DFT results

Within HSE06@PBE, GeSi₅ [P3m1, No. 156] (at a pressure of 2 GPa) is found to have a theoretical band gap of 1.1 eV.